Simulation summary

Within DD-RSH-CAM, yttrium-site gadolinium in rhombohedral YOF is found to have a d_NN(Gd–O) at q = 0 of 2.31 Å and a Gd off-site displacement, q = 0 of 0.02 Å.